DFT results

AlF3, Al primary knock-on atom (PKA), α-AlF3, CN = 6 (F), 176 atoms, 0 K, knock-on along the Miller–Bravais direction [1 -0.81 -0.19 0.09], 38° from the closest bond, miss distance 1.0 Å to the F atom 3.4 Å in front by r2SCAN molecular dynamics → largest single-atom E_kin excluding the struck atom, following a recoil of 11.9 eV 2.7 eV, largest single-atom E_kin excluding the struck atom, following a recoil of 14.3 eV 3.3 eV, largest single-atom E_kin excluding the struck atom, following a recoil of 17.2 eV 3.8 eV, largest single-atom E_kin excluding the struck atom, following a recoil of 20.6 eV 4.4 eV, largest single-atom E_kin excluding the struck atom, following a recoil of 24.8 eV 5.1 eV, largest single-atom E_kin excluding the struck atom, following a recoil of 29.7 eV 5.6 eV
AlSb [F-43m], recoiling Sb atom, bonded to 4 Al, 144-atom cell at 0 K, kicked along [-0.08 -1 -0.75], 33° from pointing at a bonded neighbour, on a line that passes 0.7 Å from the Sb atom 4.3 Å ahead by r2SCAN molecular dynamics → largest single-atom E_kin excluding the struck atom, following a recoil of 20.6 eV 5.4 eV, largest single-atom E_kin excluding the struck atom, following a recoil of 22.6 eV 6.4 eV, largest single-atom E_kin excluding the struck atom, following a recoil of 24.8 eV 7.5 eV